First-principles data

formula  symmetry  system  functional  remark  result
YRh2Pt  C2/m  Al substituting for Pt (site 1 of 2), 1 in 9  SevenNet-0 (machine-learned potential)  -  substitution energy -0.6 eV
HfZrBi  I4mm  -  r²SCAN  -  V/N 23 Å3/atom
Ni3O4  I41/amd  N substituting for O, 1 in 16  r²SCAN  doubtful: the cells may be in different spin or electronic states, so their differences needn't come from the stated change  density of states within about 0.4 eV of the Fermi energy 0.276 states/eV per atom; degree of spin polarisation around E_F 37.59 %; M_tot per cell 14.94 Bohr magnetons; maximum local spin moment 1.655 Bohr magnetons
Au4InSn2  Pbam  -  DFT-LDA  doubtful: it includes the strain energy of another functional's geometry  E_form -0.1 eV/atom
Zr4NiCu  I422  (100) facet, film 6.5 angstroms in thickness  HISS  -  density of states within about 0.2 eV of the Fermi energy 0.930 states/eV per atom
WCoGe2Si2  P4/mmm  -  HSE  -  density of states within about 0.4 eV of the Fermi energy 0.177 states/eV per atom; Voigt–Reuss–Hill shear modulus 117.3 GPa; Hill-averaged Young's modulus 293.1 GPa; elastic constant C11 356.0 GPa; elastic constant C12 118.8 GPa; elastic constant C13 100.7 GPa
Fr2PdBr6  Fm-3m  neutral Br vacancy, 36-atom cell, from the pure elements  GGA-PBEsol  -  E_f 1.0 eV
NiBi2F8  -  neutral F vacancy (next to 2 Ni) in a sheet, 33 atoms per supercell  BEEF-vdW  -  M_tot per cell 5 Bohr magnetons; maximum local spin moment 1.656 Bohr magnetons
Sc4RuCo  I422  (100) surface, 15.6 Å film  r2SCAN+rVV10  -  E_vac − E_F 2.6 eV
ScHfTaO6  P42nm  (100) facet, film 9.6 angstroms in thickness  r²SCAN  -  calculated energy gap 4.2 eV
Cs2Pt3S4  Fmmm  -  TM  -  E_form -0.8 eV/atom
Pt5Ag  P4/mmm  (110) facet, film 5.9 angstroms in thickness  HSE  -  density of states within about 0.2 eV of the Fermi energy 0.674 states/eV per atom
BiAs3Se6  P21/m  (010) surface, 5.7 Å film  HISS+SOC  -  calculated energy gap 1.0 eV
Ba2Ag2S2Se  C2/m  (001) facet, film 17.8 angstroms in thickness  rev-vdW-DF2  -  ionization energy 4.5 eV
SrPd4Si4  -  (100) film, about 8 Å thick (on the ordered crystal's own axes), with Pt for the outermost Pd  GGA-PBEsol  -  avg. NN distance r_NN 2.481 Å; vertical distance between the top and bottom atoms 7.136 Å; distance from a substituted site to the nearest host atom in the film 2.370 Å
EuPtGe  P213  (001) facet, film 9.7 angstroms in thickness  r²SCAN  -  E_vac − E_F 3.6 eV